First-principles data

| crystal | symmetry | functional | largest local magnetic moment (spin contribution) [μ_B] | largest orbital moment magnitude on any atom [μ_B] |
|---|---|---|---|---|
| PuLaBr₆ | P3̄, No. 147 | PBEsol+SOC | 4.656 | 3.485 |